Calculated properties

Formula	Space group	System	measured	Method	Result
Dy₂Co₇B₃	P6/mmm	(101̄0)-oriented surface, terminated by Dy₄Co₄ over CoB₃	-	r²SCAN	work function φ 3.76 eV
CaNb₂O₆	Pbcn	(110)-oriented surface, terminated by O over O and Nb	-	r²SCAN	O surface-atom displacement along the outward normal, referenced to the slab center 0.08 Å
tetragonal CsSnI₃	-	(110)-oriented surface, terminated by a half layer of Sn₂I₂ over I	-	r2SCAN+rVV10	surface energy σ 0.18 J m⁻²
WO₃	Pbcm	-	WO3 (P21/c): formation enthalpy = -836.8 kJ/mol (298 K, summed from stepwise oxidation enthalpies)	r²SCAN	formation energy from the elements -2.31 eV per atom